First-principles data

Nb₉Fe₂Ru [C2/m], +2% biaxial strain in the (001) plane / HSE06 / calculated bandgap energy 0.00 eV